{"compound": "InP (F-43m) with Sn on 3.12% of the In sites (6.1×10²⁰ cm⁻³)", "system": "periodic array of neutral dopants, at the undoped r2SCAN+rVV10 lattice, no spin-orbit coupling", "method": "LAK on r2SCAN geometries", "remark": "not checked against measurements; its carriers are neither clearly free nor bound", "shift of the valence band edge on doping (aligned at the host's cores) [eV]": -0.031, "spectral weight kept by the valence band edge [%]": 100, "share of the valence band edge on Sn [%]": 0.5, "spin splitting of the valence band edge (minority minus majority) [eV]": 0.009}
{"compound": "β-Ga2O3 (space group C2/m) doped with 6.3×10²⁰ cm⁻³ Ge substituting for 1.67% of the Ga", "system": "periodic supercell, dopant charge state q = 0, site next to 4 O, undoped r2SCAN cell parameters, site point group m, SOC not included", "method": "TASK on r2SCAN geometries", "remark": "not checked against measurements; another form is close in energy, and other methods may prefer it", "shift of the valence band edge on doping (aligned at the host's cores) [eV]": -0.022, "spectral weight kept by the valence band edge [%]": 98, "share of the valence band edge on Ge [%]": 0.0, "shift of the conduction band edge on doping (aligned at the host's cores) [eV]": -0.095, "spectral weight kept by the conduction band edge [%]": 99, "share of the conduction band edge on Ge [%]": 2.0}
{"compound": "P-4m2 Si3Ge doped with 1.5×10²¹ cm⁻³ Sb (4.17% of the Si sites)", "system": "ordered alloy, periodic array of neutral dopants, site beside 2 Si and 2 Ge, at the undoped r2SCAN lattice, site symmetry mm2, no spin-orbit coupling", "method": "TASK on r2SCAN geometries", "remark": "not checked against measurements; another form is close in energy, and other methods may prefer it", "shift of the valence band edge on doping (aligned at the host's cores) [eV]": -0.085, "spectral weight kept by the valence band edge [%]": 98, "share of the valence band edge on Sb [%]": 5.9, "shift of the conduction band edge on doping (aligned at the host's cores) [eV]": -0.130, "spectral weight kept by the conduction band edge [%]": 97, "share of the conduction band edge on Sb [%]": 4.9}
{"compound": "2H polytype of WS2 (P63/mmc) with vanadium replacing 12.5% of the tungsten (2.3×10²¹ dopant atoms per cm³)", "system": "bulk layered structure, periodically repeated neutral impurities, r2SCAN+rVV10 lattice of the pure host, spin-orbit coupling not included", "method": "r2SCAN on r2SCAN+rVV10 geometries", "remark": "not checked against measurements", "shift of the valence band edge on doping (aligned at the host's cores) [eV]": 0.233, "spectral weight kept by the valence band edge [%]": 91, "share of the valence band edge on V [%]": 25, "spin splitting of the valence band edge (minority minus majority) [eV]": 0.051, "shift of the conduction band edge on doping (aligned at the host's cores) [eV]": 0.100, "spectral weight kept by the conduction band edge [%]": 97}
{"compound": "β-Ga2O3 (C2/m) with Ti on 8.33% of the Ga sites (3.2×10²¹ cm⁻³)", "system": "periodic array of neutral dopants, site beside 6 O, at the undoped r2SCAN lattice, no spin-orbit coupling", "method": "HSE06 on r2SCAN geometries", "remark": "not checked against measurements", "shift of the valence band edge on doping (aligned at the host's cores) [eV]": -0.029, "spectral weight kept by the valence band edge [%]": 98, "share of the valence band edge on Ti [%]": 0.2, "spin splitting of the valence band edge (minority minus majority) [eV]": -0.005, "shift of the conduction band edge on doping (aligned at the host's cores) [eV]": 0.256, "spectral weight kept by the conduction band edge [%]": 93}
{"compound": "aluminum-doped 4H-SiC (P6_3mc) with [Al_C] = 7.6×10²⁰ cm⁻³ (1.56% of that sublattice)", "system": "ordered array of neutral impurities on hexagonal (h) sites, 4 nearest-neighbor Si, pure host's r2SCAN lattice, local symmetry 3m, spin-orbit coupling neglected", "method": "HSE06 on r2SCAN geometries", "remark": "not checked against measurements; another form is close in energy, and other methods may prefer it", "shift of the valence band edge on doping (aligned at the host's cores) [eV]": -0.122, "spectral weight kept by the valence band edge [%]": 81, "share of the valence band edge on Al [%]": 0.6, "spin splitting of the valence band edge (minority minus majority) [eV]": 0.019, "shift of the conduction band edge on doping (aligned at the host's cores) [eV]": -0.008, "spectral weight kept by the conduction band edge [%]": 97}
{"compound": "La-substituted InGaZnO4 (R3m, 25% of the In sublattice, 3.1×10²¹ cm⁻³)", "system": "crystalline, separate Ga and Zn layers, periodic dopants (q = 0), undoped r2SCAN cell, w/o SOC", "method": "DFT-r2SCAN", "remark": "not checked against measurements", "shift of the valence band edge on doping (aligned at the host's cores) [eV]": 0.001, "spectral weight kept by the valence band edge [%]": 96, "share of the valence band edge on La [%]": 0.4, "shift of the conduction band edge on doping (aligned at the host's cores) [eV]": 0.327, "spectral weight kept by the conduction band edge [%]": 86, "share of the conduction band edge on La [%]": 0.7}
{"compound": "heavily tin-doped SiGe (F-43m, 1.5×10²¹ dopant atoms/cm³ on 6.25% of the silicon sites)", "system": "ordered alloy, periodic dopants in charge state q = 0, undoped lattice parameters from r2SCAN, w/o SOC", "method": "HSE06 on r2SCAN geometries", "remark": "not checked against measurements", "shift of the valence band edge on doping (aligned at the host's cores) [eV]": 0.062, "spectral weight kept by the valence band edge [%]": 96, "share of the valence band edge on Sn [%]": 6.0, "shift of the conduction band edge on doping (aligned at the host's cores) [eV]": 0.001, "spectral weight kept by the conduction band edge [%]": 98, "share of the conduction band edge on Sn [%]": 4.2}
{"compound": "SiGe:Bi (F-43m, N_Bi = 8.7×10²⁰ cm⁻³, 3.7% of Si sites)", "system": "ordered alloy, periodic dopants in charge state q = 0, undoped lattice parameters from r2SCAN, w/o SOC", "method": "DFT-r2SCAN", "remark": "not checked against measurements", "shift of the valence band edge on doping (aligned at the host's cores) [eV]": -0.023, "spectral weight kept by the valence band edge [%]": 98, "share of the valence band edge on Bi [%]": 4.0, "shift of the conduction band edge on doping (aligned at the host's cores) [eV]": -0.073, "spectral weight kept by the conduction band edge [%]": 93, "share of the conduction band edge on Bi [%]": 4.3}
{"compound": "4H-SiC (P63mc) with As on 0.781% of the Si sites (3.8×10²⁰ cm⁻³)", "system": "periodic array of neutral dopants, site beside 4 C (quasi-cubic), at the undoped r2SCAN lattice, site symmetry 3m, no spin-orbit coupling", "method": "DFT-r2SCAN", "remark": "not checked against measurements; another form is close in energy, and other methods may prefer it", "shift of the valence band edge on doping (aligned at the host's cores) [eV]": -0.013, "spectral weight kept by the valence band edge [%]": 100, "share of the valence band edge on As [%]": 0.1, "shift of the conduction band edge on doping (aligned at the host's cores) [eV]": -0.034, "spectral weight kept by the conduction band edge [%]": 94, "share of the conduction band edge on As [%]": 1.9}
{"compound": "SiGe:Sn (F-43m, N_Sn = 3.7×10²⁰ cm⁻³, 1.56% of Si sites)", "system": "ordered alloy, periodic dopants in charge state q = 0, undoped lattice parameters from r2SCAN, w/o SOC", "method": "TASK on r2SCAN geometries", "remark": "not checked against measurements", "shift of the valence band edge on doping (aligned at the host's cores) [eV]": 0.019, "spectral weight kept by the valence band edge [%]": 99, "share of the valence band edge on Sn [%]": 1.8, "shift of the conduction band edge on doping (aligned at the host's cores) [eV]": 0.000, "spectral weight kept by the conduction band edge [%]": 98, "share of the conduction band edge on Sn [%]": 0.8}
{"compound": "F-doped SnO2 (P42/mnm, 3.12% of O sites substituted, 1.7×10²¹ cm⁻³)", "system": "periodic dopants in charge state q = 0, undoped lattice parameters from r2SCAN, w/o SOC", "method": "HSE06 on r2SCAN geometries", "remark": "not checked against measurements", "shift of the valence band edge on doping (aligned at the host's cores) [eV]": -0.072, "spectral weight kept by the valence band edge [%]": 95, "share of the valence band edge on F [%]": 0.2, "shift of the conduction band edge on doping (aligned at the host's cores) [eV]": -0.290, "spectral weight kept by the conduction band edge [%]": 99, "share of the conduction band edge on F [%]": 0.7}
{"compound": "Si (Fd-3m) with Ga on 3.12% of the Si sites (1.5×10²¹ cm⁻³)", "system": "periodic array of neutral dopants, at the undoped r2SCAN lattice, no spin-orbit coupling", "method": "TASK on r2SCAN geometries", "remark": "not checked against measurements", "shift of the valence band edge on doping (aligned at the host's cores) [eV]": 0.233, "spectral weight kept by the valence band edge [%]": 93, "share of the valence band edge on Ga [%]": 8.0, "shift of the conduction band edge on doping (aligned at the host's cores) [eV]": 0.125, "spectral weight kept by the conduction band edge [%]": 98, "share of the conduction band edge on Ga [%]": 3.0}
{"compound": "Se-doped GaN (P63mc, 2.78% of N sites substituted, 1.2×10²¹ cm⁻³)", "system": "periodic dopants in charge state q = 0, undoped lattice parameters from r2SCAN, w/o SOC", "method": "TASK on r2SCAN geometries", "remark": "not checked against measurements", "shift of the valence band edge on doping (aligned at the host's cores) [eV]": -0.010, "spectral weight kept by the valence band edge [%]": 96, "share of the valence band edge on Se [%]": 3.8, "shift of the conduction band edge on doping (aligned at the host's cores) [eV]": -0.062, "spectral weight kept by the conduction band edge [%]": 96, "share of the conduction band edge on Se [%]": 0.7}
{"compound": "β-Ga2O3:B (C2/m) with [B] = 1.6×10²¹ cm⁻³ (4.17% of the Ga sites)", "system": "periodic supercell, dopant charge state q = 0, site next to 4 O, undoped r2SCAN cell parameters, site point group m, SOC not included", "method": "TASK on r2SCAN geometries", "remark": "not checked against measurements; another form is close in energy, and other methods may prefer it", "shift of the valence band edge on doping (aligned at the host's cores) [eV]": 0.050, "spectral weight kept by the valence band edge [%]": 72, "share of the valence band edge on B [%]": 0.0, "shift of the conduction band edge on doping (aligned at the host's cores) [eV]": 0.044, "spectral weight kept by the conduction band edge [%]": 97, "share of the conduction band edge on B [%]": 0.7}
{"compound": "InP:C (F-43m, N_C = 7.3×10²⁰ cm⁻³, 3.7% of In sites)", "system": "periodic array of neutral dopants, at the undoped r2SCAN+rVV10 lattice, site symmetry 3m, no spin-orbit coupling", "method": "DFT-r2SCAN", "remark": "not checked against measurements; another form is close in energy, and other methods may prefer it", "shift of the valence band edge on doping (aligned at the host's cores) [eV]": 0.021, "spectral weight kept by the valence band edge [%]": 77, "share of the valence band edge on C [%]": 2.0, "spin splitting of the valence band edge (minority minus majority) [eV]": -0.098}